First-principles data

Task: estimate the MACE-MPA-0 (machine-learned potential) result for Hf3P2S3 [No. 189] (biaxially strained by +1% in the (0001) plane, cell otherwise fixed).
Answer: strain energy per atom 3.348 meV/atom and mean in-plane normal stress in the tension-positive convention 2.760 GPa

Task: estimate the PBEsol result for ScInN2 [No. 123] (uniaxially strained by -0.5% along [100]).
Answer: strain energy per atom 0.331 meV/atom and stress along the uniaxial loading direction (positive for tension) -1.662 GPa

Task: estimate the PBEsol result for KNbH3 [Pm-3m] (+2% biaxial strain in the (111) plane).
Answer: strain energy per atom 3.416 meV/atom and mean in-plane normal stress in the tension-positive convention 2.741 GPa

Q: What does PET-OMAD-S (machine-learned potential) give for Nb2Mo2Se5S [No. 6] (biaxially strained by +2.4% in the (001) plane, cell otherwise fixed)?
A: The strain energy per atom is 11.87 meV/atom and the mean in-plane normal stress in the tension-positive convention is 4.035 GPa.

Q: What does PBEsol give for NbPF [Cmmm] (-1.2% uniaxial strain along [010]) (remark: doubtful)?
A: The strain energy per atom is 2.395 meV/atom.

Task: estimate the PBEsol result for MnFe2Ni9 [No. 65] (biaxially strained by -1.5% in the (001) plane, cell otherwise fixed) (remark: doubtful).
Answer: strain energy per atom 7.344 meV/atom

Q: What does MACE-MPA-0 (machine-learned potential) give for kyawthuite (bismuth antimonate) [No. 15] (under +2.4% shear between [010] and [001])?
A: The strain energy per atom is 2.282 meV/atom and the shear stress τ is 2.177 GPa.

Q: What does PET-OMat-S (machine-learned potential) give for Mo3P (trimolybdenum phosphide) [No. 121] (under biaxial strain of -1.2% in the (001) plane)?
A: The strain energy per atom is 4.793 meV/atom and the mean in-plane normal stress in the tension-positive convention is -4.436 GPa.